Calculated properties

compound	case	functional	remark	result
gaseous BCl(PH3)	name: chloro(phosphine)boron	ωB97M-V//ωB97X-D3(BJ)	not checked against measurements	vertical detachment energy of the rearranged negative ion 0.73 eV
gaseous ReH2	name: rhenium dihydride	CCSD(T)//ωB97X-D3(BJ)	not checked against measurements	anion vertical electron detachment energy (VEDE) 1.42 eV
gaseous (SiMe2OMe)2O	name: 1,3-dimethoxytetramethyldisiloxane	ωB97M-V//ωB97X-D3(BJ)	not checked against measurements; spin-contaminated; the ion is at best metastable	VDE of the anion (dissociated into weakly bound fragments) 4.17 eV
gaseous InMe2(dmae)	name: (2-dimethylaminoethoxo)dimethylindium	r2SCAN-D4//ωB97X-D3(BJ)	not checked against measurements; the ion is at best metastable	vertical detachment energy of the rearranged negative ion 1.59 eV
gaseous TeS2	name: tellurium disulfide	ωB97M-V//ωB97X-D3(BJ)	not checked against measurements; spin-contaminated	anion vertical electron detachment energy (VEDE) 2.82 eV
gaseous Fe(acac)	name: (acetylacetonato)iron	B2GP-PLYP-D3(BJ)//ωB97X-D3(BJ)	not checked against measurements	anion vertical electron detachment energy (VEDE) 0.61 eV
gaseous WCl(OH)	name: chloro(hydroxo)tungsten	ωB97M-V//ωB97X-D3(BJ)	not checked against measurements	anion vertical electron detachment energy (VEDE) 1.77 eV
gaseous GaH3(NMe3)	name: trihydrido(trimethylamine)gallium	B2GP-PLYP-D3(BJ)//ωB97X-D3(BJ)	not checked against measurements; the ion is at best metastable	VDE of the anion (dissociated into weakly bound fragments) 0.97 eV
gaseous SnMe3(OCH2CF3)	name: trimethyl(2,2,2-trifluoroethoxo)tin	B2GP-PLYP-D3(BJ)//ωB97X-D3(BJ)	not checked against measurements; the ion is at best metastable	anion vertical electron detachment energy (VEDE) 1.77 eV
gaseous FeF(CO)2	name: dicarbonylfluoroiron	PBE0-D3(BJ)//ωB97X-D3(BJ)	not checked against measurements	anion vertical electron detachment energy (VEDE) 2.35 eV
gaseous ZrI	name: zirconium monoiodide	CCSD(T)//ωB97X-D3(BJ)	not checked against measurements; probably a little low, as the bonds to iodine come out too short	anion vertical electron detachment energy (VEDE) 1.40 eV
gaseous Mn(EtCp)2	name: bis(ethylcyclopentadienyl)manganese	B2GP-PLYP-D3(BJ)//ωB97X-D3(BJ)	not checked against measurements	anion vertical electron detachment energy (VEDE) 1.39 eV
gaseous TaHF	name: fluorohydridotantalum	ωB97M-V//ωB97X-D3(BJ)	not checked against measurements	anion vertical electron detachment energy (VEDE) 1.28 eV
gaseous P(SH)	name: (sulfanyl)phosphorus	B2GP-PLYP-D3(BJ)//ωB97X-D3(BJ)	not checked against measurements	anion vertical electron detachment energy (VEDE) 1.29 eV
gaseous CuCp(C2Me2)	name: (2-butyne)(cyclopentadienyl)copper	B2GP-PLYP-D3(BJ)//ωB97X-D3(BJ)	not checked against measurements; the ion is at best metastable	anion vertical electron detachment energy (VEDE) 1.96 eV
gaseous ZrF4(NHMe2)	name: (dimethylamine)tetrafluorozirconium	ωB97M-V//ωB97X-D3(BJ)	not checked against measurements; the ion is at best metastable	anion vertical electron detachment energy (VEDE) 0.92 eV